Calculated properties

the NiPt2 (010) surface in Pnma was studied in r2SCAN, where its work function equals 5.14 eV.

the Zn2Ga2O5 (10-11) surface in R3m was studied in r2SCAN, where its surface energy equals 1.24 J/m2.

PaOI3 in C2/m was studied in r2SCAN+rVV10, where its density equals 5.69 g/cm³, its energy above competing phases equals 56 meV/atom and its cohesive energy equals 4.65 eV/atom.

Within r2SCAN, against HSE06's band edges, Ru at an interstitial site in SrCaO2 in I4_1/amd is found to have a defect's donor level, below the conduction-band bottom of 1.88 eV, a defect's acceptor level, above the valence-band top of 3.36 eV and a defect's deepest level, from the nearer band edge of 2.28 eV.

Within r2SCAN+U, Ba5Y8Mn4O21 in I4/m is found to have a bulk modulus of 124 GPa.

Nb3C2O2 in R-3m was studied in r2SCAN, where its net magnetic moment equals 0.00 μB/atom.

Ta2NbOs2 in I4/mmm was studied in r2SCAN, where its net magnetic moment equals 0.00 μB/atom.

Within r2SCAN+rVV10, BaSnSb2 in I4/mcm is found to have a formation energy of -0.67 eV/atom.

Within r2SCAN+rVV10, Zn2InGa2As3Te2 in C2 is found to have a binding energy of a hydrogen-like donor of 5.2 meV, an orbital radius of a hydrogen-like donor of 106.0 Å and a static permittivity that screens a point charge of 13.1.

Within r2SCAN, the Li2PrBO4 (102) surface in I-42m is found to have a surface energy of 1.01 J/m2.

Nb2CSe2 in P63mc was studied in r2SCAN+rVV10, where its bulk modulus equals 72 GPa.

Within r2SCAN+rVV10, without spin-orbit coupling, at 300 K, SrAg2Sn2Cl8 in Pnn2 is found to have a density-of-states mass of the electrons of 2.26 mₑ and a density-of-states mass of the holes of 7.16 mₑ.